Simulation summary

Formula & Space group & Case & Method & Remark & Result \\
\hline
CuCa$_{2}$O$_{3}$ & #71 & (100)-oriented surface, 4.8 Å thick & hybrid DFT (HSE06) & - & electronic density of states near the Fermi level (within about 0.2 eV) 0.253 states/eV per atom \\
PtSi$_{2}$ & #225 & Zn dopant on a Pt site, substituted fraction x = 1/16 & OFR2 & - & electronic density of states near the Fermi level (within about 0.4 eV) 0.333 states/eV per atom \\
C14 Laves phase Na2Ba & P63/mmc & neutral N interstitial, 36-atom cell, Ba-rich & DFT-PBEsol & - & energy of formation -0.34 eV \\
AgTi$_{3}$Te$_{6}$ & #148 & (11$\bar{2}$0)-oriented surface, 9.8 Å thick & GAM & doubtful: it includes the strain energy of another functional's geometry & surface formation energy 0.11 J/m² \\
GaAlLa$_{2}$Ca$_{2}$S$_{8}$ & #6 & - & hybrid DFT (HSE06) & doubtful: the cell and its end members may not have kept one structure & energy relative to the composition-weighted average of CaLaAlS$_{4}$ and CaLaGaS$_{4}$ in their P21/m forms 0.109 meV/atom \\
Ti2As & I4/mmm & (001) surface, 7.0 Å film & PET-OMat-S (machine-learned potential) & - & surface formation energy 1.33 J/m² \\
ordered Hg$_{0.2}$Zn$_{0.8}$Te & #119 & (100)-oriented surface, 8.7 Å thick & PET-MAD-S 1.6+D3(BJ) (machine-learned potential) & - & surface formation energy 0.44 J/m² \\
Ba2MgAsSb & Cmc21 & (100) surface, 9.5 Å film & hybrid DFT (HSE06) & - & valence band maximum below the vacuum level 3.80 eV \\